DFT results

At the PBEsol on r²SCAN geometries level, an O vacancy (1.9 Å into the amorphous Ta2O5 from the electrode's outer plane; nearest its centre are O at 1.8 Å, Ti at 2.2 Å and Ta at 2.4 Å) in a stack of amorphous Ta2O5 between TiN(001) electrodes with 5.2 more O per nm² (remark: atoms' shifts narrowly missed their lab check; one small model of the interface; a lower structure may be missing) shows an initial-state contribution to the defect-induced O 1s binding-energy shift of an atom 3.5 Å from the defect's center of 0.04 eV, an initial-state contribution to the defect-induced N 1s binding-energy shift of an atom 3.5 Å from the defect's center of 0.17 eV, an initial-state contribution to the defect-induced Ta 4f binding-energy shift of an atom 3.6 Å from the defect's center of 0.28 eV, an initial-state contribution to the defect-induced O 1s binding-energy shift of an atom 3.7 Å from the defect's center of 0.02 eV and an initial-state contribution to the defect-induced Ti 2p binding-energy shift of an atom 3.8 Å from the defect's center of 0.26 eV.
According to PBEsol on HSE06 geometries, an O vacancy with added 2 F (charge 0; 0.8 Å into the amorphous HfO2 from the interface; nearest its centre are F at 0.9 Å, F at 1.3 Å and Hf at 1.8 Å) in a stack of a-HfO2-coated a-SiO2 (remark: atoms' shifts narrowly missed their lab check; one small model of the interface; includes a wider rearrangement of the stack) has an initial-state contribution to the defect-induced O 1s binding-energy shift of an atom 4.3 Å from the defect's center of 0.30 eV.
According to PBEsol on HSE06 geometries, an O vacancy (charge 0; 4.3 Å into the amorphous SiO2 from the interface at the C face (000-1) of 4H-SiC; nearest its centre are Si at 1.3 Å, Si at 1.4 Å and O at 2.3 Å) in a stack of nitrided SiO2 film on the polar 4H-SiC surfaces (remark: atoms' shifts narrowly missed their lab check; one small model of the interface) has an average initial-state O 1s BE shift due to the defect for 2 atoms 2.6 Å from its center of -0.03 eV, an initial-state contribution to the defect-induced O 1s binding-energy shift of an atom 2.9 Å from the defect's center of 0.13 eV, an initial-state contribution to the defect-induced Si 2p binding-energy shift of an atom 3.3 Å from the defect's center of 0.13 eV, an initial-state contribution to the defect-induced O 1s binding-energy shift of an atom 3.4 Å from the defect's center of 0.00 eV, an initial-state contribution to the defect-induced O 1s binding-energy shift of an atom 3.5 Å from the defect's center of -0.07 eV and an initial-state contribution to the defect-induced O 1s binding-energy shift of an atom 3.6 Å from the defect's center of 0.04 eV.